Calculated properties

1. 4H-silicon carbide, C-site B next to C-site F, 4H polytype, charge +1, spin 1/2, on the quasi-cubic site of C and the quasi-cubic site of C, about C1 symmetry, nucleus: C with 4 Si at 1.84 to 1.89 Å, 1.84 Å from the atom with the most spin: HSE06 (remark: this charge is never the stable one) isotropic ¹³C hyperfine coupling constant 8.13 MHz, anisotropic ¹³C HFC A_aniso (A∥ = A_iso + 2A_aniso) 3.24 MHz, spin density integrated over the atom's Voronoi cell 0.034 electrons, site-projected net spin of s character (PAW sphere) 0.001 electrons, local p-channel spin population (PAW-sphere projection) 0.011 electrons